Computed values

* Pt3Ti in #65, neutral Pt vacancy (site 1 of 2), -0.5% biaxial (110) strain, 32-atom supercell, Pt-rich conditions: PBEsol ΔE_f 2.10 eV
* LiNaNb2O6 in #146, neutral Li vacancy, 40-atom host supercell, chemical potentials taken from the elemental phases: LDA ΔE_f 5.32 eV